First-principles data

According to hybrid DFT (HSE06), La-site Y paired with La-site Al (Y_La–Al_La) in A-type La2O3 (charge -1, spin 1/2, about Cs symmetry, nucleus: La with 7 O at 2.34 to 2.74 Å, 3.98 Å from the atom with the most spin, mean of 2 alike) (remark: the isotropic part lacks core polarization) has a smallest-magnitude principal value of the HFC tensor A(¹³⁹La) of 20.6 MHz, a ¹³⁹La A-tensor principal component (intermediate in magnitude) of 21.5 MHz and a largest-magnitude principal value of the HFC tensor A(¹³⁹La) of 21.9 MHz.